Simulation summary

Within r²SCAN, Ni3Zn5 in I4/mmm is found to have an average Ni Bader charge of -0.26 e and an average Zn Bader charge of 0.16 e. Within r2SCAN+U, hexagonal LaCeBr6 in P-6 is found to have an average La Bader charge of 2.03 e, an average Ce Bader charge of 2.02 e and an average Br Bader charge of -0.68 e. Within r²SCAN, trigonal NbV8Mo3 in P3m1 is found to have an average Nb Bader charge of 0.61 e, an average V Bader charge of 0.07 e and an average Mo Bader charge of -0.38 e. Within r2SCAN+rVV10, trigonal Cs2YScSe4 in P-3m1 is found to have an average Cs Bader charge of 0.76 e, an average Y Bader charge of 1.96 e, an average Sc Bader charge of 1.84 e and an average Se Bader charge of -1.33 e.